Simulation summary

With optB86b-vdW, we obtain for NiZn2Al [P63/mmc] (on the lattice of PtZn2Al) a calculated E_gap of 0.00 eV. Calculations on PtCoO3 [#65] with r²SCAN yield a calculated E_gap of 0.00 eV. With optB88-vdW, we obtain for PbRhTiLi [#216] a calculated E_gap of 1.00 eV. With HSE06, we obtain for Li3NaK8Sb4 [#44] a calculated E_gap of 1.07 eV. Calculations on C5As4 [R3c] with MN12-SX yield a calculated E_gap of 2.74 eV. With r²SCAN, we obtain for Sn2MgCaO6 [#31] (in the CaMgTi2O6 lattice) a calculated E_gap of 3.98 eV. With r²SCAN, we obtain for M-type lutetium tantalate (+1% biaxial strain parallel to (100)) a calculated E_gap of 4.54 eV. Calculations on AlPtCoMn [#216] (+0.5% biaxial strain parallel to (110)) with PBEsol+DMFT yield a calculated E_gap of 0.00 eV. Calculations on C5H6N2O4 [#2] (ε_biax = +3% in the (010) plane, all other strains zero) with DD-RSH-CAM yield a calculated E_gap of 7.86 eV. With LDA, we obtain for In4Co3FeTi8 [#1] (at 4 gigapascals) a calculated E_gap of 0.00 eV. Calculations on C6Br6 [P21/c] with rVV10 yield a calculated E_gap of 2.24 eV. Calculations on Hg2ZnS2Se [#5] with rev-vdW-DF2 yield a calculated E_gap of 0.82 eV.